Simulation summary

1. Y3AsTe2 (space group P-3m1): HSE06 volume 27.4 Å3/atom